1. surface reaction SiCl2* → SiCl* + Cl* on the Si-terminated IrSi(011) surface (axes b < a < c): rev-vdW-DF2 (remark: not checked against measurements) reaction energy (each species adsorbed separately) -0.03 eV
2. gas-phase dissociation SeCl(NMe2) → SeCl + NMe2: B2GP-PLYP-D3(BJ)//ωB97X-D3(BJ) (remark: not checked against measurements) bond dissociation energy at 0 K 2.36 eV
3. prereaction complex for the ligand exchange Al(CH3)2Cl(g) + BH3(g) → AlH(CH3)2(g) + BH2Cl(g), 2S+1 = 1: ωB97X-D3(BJ) Al-Cl distance (bond that the reaction breaks) 2.11 Å, Al-Cl Mayer bond order (bond that the reaction breaks) 1.19, B-H distance (bond that the reaction breaks) 1.29 Å, B-H Mayer bond order (bond that the reaction breaks) 0.52, Al-H distance (bond that the reaction forms) 1.73 Å, Al-H Mayer bond order (bond that the reaction forms) 0.44
4. Ru(0001), with a full layer of H in fcc hollows, surface Ru atom (bonded to 3 H and 9 Ru, and to P of the adsorbate; 0.3 Å above the adsorbate-free surface's top heavy atom) beside intact adsorbed PH3, coverage 0.99 per nm²: r²SCAN on r²SCAN+rVV10 geometries Bader charge of Ru (ground state) 0.16 e, Bader charge of Ru (with the core hole, counting its charge) -0.15 e
5. orthorhombic HfSi (Pnma), Si-rich by 0.2 at.%: PBEsol + transition-state theory with r²SCAN vibrations (remark: the same calculation in r2SCAN missed its lab check on diffusion in compounds; a lower path may exist) Arrhenius activation energy at 300 °C of the net-transport (not tracer) diffusivity of Hf (along b) 3.50 eV, log10 of the net-transport (not tracer) diffusivity of Hf in cm²/s at 100 °C (along b) -52.7, log10 of the net-transport (not tracer) diffusivity of Hf in cm²/s at 300 °C (along b) -36.3, log10 of the net-transport (not tracer) diffusivity of Hf in cm²/s at 400 °C (along b) -31.7
6. diamond cubic Si (Fd-3m), defect pair of Pt on a lattice site and a F interstitial defect, charge 0, spin 1/2, about Cs symmetry, nucleus: F with 2 Si at 1.72 to 1.85 Å, part of the defect, 3.04 Å from the atom with the most spin: HSE06 (remark: sensitive to the k-mesh) net spin on the atom (in its Voronoi cell) 0.003 electrons
7. diamond-cubic Ge (Fd-3m), N on a lattice site, at the measured lattice, charge 0, spin 1/2, about C3v symmetry, nucleus: N with 4 Ge at 2.10 to 2.13 Å, part of the defect, 2.12 Å from the atom with the most spin: HSE06 (remark: probably depends on the cell's size; sensitive to the k-mesh) isotropic ¹⁴N hyperfine coupling a 194 MHz, axial ¹⁴N hyperfine coupling b (A∥ = a + 2b) 0.59 MHz, quadrupole coupling eQVzz/h of ¹⁴N 0.16 MHz, field-gradient asymmetry η 0.00, net spin on the atom (in its Voronoi cell) 0.072 electrons, net s spin on the atom (in its PAW sphere) 0.057 electrons
8. amorphous Ga2O3 (a-Ga2O3), O atom (bonded to 3 Ga; 2.58 Å from the defect) at interstitial H (charge -1; as H on metal; nearest metals Ga at 1.6 Å, Ga at 2.5 Å, Ga at 2.6 Å, Ga at 2.8 Å and Ga at 3.7 Å): r²SCAN (remark: such values missed their lab check; a learned potential made the glass; usually not the lowest form at this charge; includes a lasting rearrangement of the glass) quadrupole coupling C_Q of ¹⁷O 4.41 MHz, field-gradient asymmetry η 0.78
9. SiH3–SnH3 + H2O (aqueous Si–Sn cleavage, SiGeSn cluster model), microsolvated by 3 additional waters, in pure water, direct adduct-free channel: ωB97M-V/C-PCM//B3LYP-D4 (remark: this method missed its lab check) Gibbs energy of the reactant complex relative to the separated reactants (25 °C) 33.7 kJ/mol, Gibbs energy of the first transition state relative to the separated reactants (Si-O forms, Si-Sn breaks and H transfer, 25 °C) 77.9 kJ/mol, Gibbs energy of the intermediate relative to the separated reactants (with the bond broken and a new group on the center, 25 °C) 66.0 kJ/mol, Gibbs energy of the second transition state relative to the separated reactants (2 H transfers, 25 °C) 70.5 kJ/mol, Gibbs energy of the product complex relative to the separated reactants (25 °C) -29.5 kJ/mol
10. m-HfO2, substitutional Li impurity at the Hf site, charge -2, spin 1/2, about C1 symmetry, nucleus: O with 1 Li at 1.93 Å and 2 Hf at 1.95 to 2.02 Å, 2.81 Å from the atom with the most spin: r²SCAN on HSE06 geometries (remark: this charge is never the stable one) quadrupole coupling eQVzz/h of ¹⁷O 1.49 MHz, net spin on the atom (in its Voronoi cell) 0.028 electrons
11. C6H6/TiN(100), N/Ti-terminated surface, 1.34 nm² surface supercell: optB88-vdW//rev-vdW-DF2 (remark: not checked against measurements) mean adsorption energy per adsorbate (negative if bound) (0.7 per nm²) -0.79 eV, mean adsorption energy per adsorbate (negative if bound) (1.5 per nm²) -0.81 eV, mean adsorption energy per adsorbate (negative if bound) (2.2 per nm²) -0.83 eV, mean adsorption energy per adsorbate (negative if bound) (3.0 per nm²) -0.79 eV, mean adsorption energy per adsorbate (negative if bound) (4.5 per nm²) -0.66 eV
12. polar orthorhombic (Pca21) ZrO2 with La on 6.25% of the cation sites and Nb on 6.25% of the cation sites, stress-free, one quasi-random Zr28La2Nb2O64 cell: PBEsol (remark: not checked against measurements) Hill bulk modulus 194 GPa, Hill shear modulus 95 GPa